Q: What does LAK ΔSCF on r2SCAN geometries give for an In atom (with a share of the trapped electrons; neighbours O at 2.14, 2.17, 2.34 and 2.45 Å; nearest metal Zn at 2.62 Å; 1.8 Å from the defect) at an O vacancy (charge 0; the missing O was bonded to 2 In and 2 Zn; nearest metals Zn at 1.7 Å, In at 1.8 Å, In at 2.5 Å, Zn at 2.6 Å and Zn at 3.5 Å) in amorphous indium gallium zinc oxide with an atomic ratio of In:Ga:Zn = 1:1:2 (remark: not checked against measurements; a learned potential made the glass)?
A: The In 3d core-level binding energy shift relative to the In average in the defect-free film is -0.35 eV.